DFT results

1. Li₂Cr₃SeO₈ (R-3m, rhombohedral): DFT (PBEsol) largest spin moment on one atom 2.629 μB
2. Cu₆CoO₄ (P4₂/nmc, tetragonal): r2SCAN meta-GGA largest spin moment on one atom 2.590 μB
3. Sr2MnO4 (I4/mmm): HSEsol largest spin moment on one atom 2.928 μB; vs observed: ordered moment 2.42 μB (K2NiF4 type, for Mn, along c, neutron diffraction)
4. MnZnO₃ (R32, rhombohedral), under biaxial strain of -3% in the (0001) plane: DFT-LDA largest spin moment on one atom 2.443 μB